Calculated properties

- orthorhombic BiCuSeCl2 (Cmcm), (001) plane strained biaxially by +0.8%: r2SCAN+D3(BJ) longest Cl bond length in the first coordination shell 2.868 angstrom, strain perpendicular to the (001) plane -0.499 %
- Ag3Cu2Cl5 (C2/m), -2% biaxial strain in the (010) plane: PBEsol longest Cl bond length in the first coordination shell 2.707 angstrom
- BaHfGe2Cl (Cc), -2.4% uniaxial strain along [100]: r2SCAN longest Cl bond length in the first coordination shell 2.621 angstrom, average transverse strain 0.546 %
- monoclinic ZrCl4 (P2/c), uniaxial [100] strain of -1%: PBE+D3(BJ) longest Cl bond length in the first coordination shell 2.680 angstrom, average transverse strain 0.288 %
- orthorhombic BiPbO2Cl (Cmcm), (100) plane strained biaxially by -2%: PBEsol longest Cl bond length in the first coordination shell 3.593 angstrom, strain perpendicular to the (100) plane 0.996 %
- Mg2ZnCl6 (C2/m), -1% biaxial strain in the (001) plane: PBE+D3(BJ) longest Cl bond length in the first coordination shell 2.487 angstrom, strain perpendicular to the (001) plane 0.630 %
- K3Na2Cl5 (Immm), -0.5% uniaxial strain along [010]: PBEsol longest Cl bond length in the first coordination shell 3.124 angstrom, average transverse strain 0.065 %
- monoclinic Cd2Mg2P2BrCl (C2), uniaxial [010] strain of +1.5%: PBE longest Cl bond length in the first coordination shell 2.439 angstrom
- hydrophilite (CaCl2), (100) plane strained biaxially by +1%: PBEsol longest Cl bond length in the first coordination shell 2.725 angstrom, strain perpendicular to the (100) plane -1.160 %
- monoclinic ZnFeAsCl (Cm), (001) plane strained biaxially by +1.2%: PBE+D3(BJ) longest Cl bond length in the first coordination shell 2.752 angstrom, strain perpendicular to the (001) plane -1.624 %
- orthorhombic VAsCl (Amm2), uniaxial [001] strain of -0.8%: PBE+D3(BJ) longest Cl bond length in the first coordination shell 2.388 angstrom, average transverse strain 0.364 %
- orthorhombic SnCs2GeBr3Cl3 (Pmmm), (001) plane strained biaxially by -1.5%: PBEsol longest Cl bond length in the first coordination shell 2.773 angstrom, strain perpendicular to the (001) plane 0.541 %
- orthorhombic Cs4ClBr3 (Cmmm), (001) plane strained biaxially by -1.5%: PBE longest Cl bond length in the first coordination shell 3.684 angstrom, strain perpendicular to the (001) plane 0.595 %
- monoclinic ZrHfCl8 (P2), (001) plane strained biaxially by -1.5%: PBE+D3(BJ) longest Cl bond length in the first coordination shell 2.675 angstrom, strain perpendicular to the (001) plane 0.607 %
- monoclinic MnCl2 (C2/m), (001) plane strained biaxially by -2.4%: rVV10 longest Cl bond length in the first coordination shell 2.535 angstrom, strain perpendicular to the (001) plane 1.936 %
- monoclinic TiCl4 (P2/c), (001) plane strained biaxially by -2.4%: PBE+D3(BJ) longest Cl bond length in the first coordination shell 2.559 angstrom
- Cs2Pb2Cl3Br3 (Pmmm), +2.4% uniaxial strain along [010]: PBEsol longest Cl bond length in the first coordination shell 2.788 angstrom, average transverse strain -0.251 %
- orthorhombic Cs5Cl3Br2 (Cmmm), uniaxial [010] strain of +2%: PBEsol longest Cl bond length in the first coordination shell 3.642 angstrom, average transverse strain -0.494 %